DFT results

ZnMg₅O₆ (space group P-6m2) by r2SCAN meta-GGA → volume 11.0 Å³ per atom
Na2ScBiS4 (space group P2/m) by DFT (PBEsol) → theoretical band gap 1.74 eV
ZnMgLi₂As₂ (space group P-4m2) by PET-OMat-S (machine-learned potential) → volume 18.8 Å³ per atom
zinc-blende CdSe, uniaxial strain ∥ [110]: +1.5% by HSE06 hybrid DFT → theoretical smallest direct gap 1.429 eV, energy relative to the unstrained cell 0.891 meV/atom, uniaxial stress, positive in tension 0.691 GPa [experimental value: unstrained CdSe (sphalerite, F-43m): band gap 1.7 eV (300 K, direct)]